Q: What does PBEsol+U+SOC give for CaF2-type CrO₂?
A: The highest spin moment of any atom is 2.389 μ_B and the largest magnitude of the atomic orbital moment μ_L is 0.034 μ_B.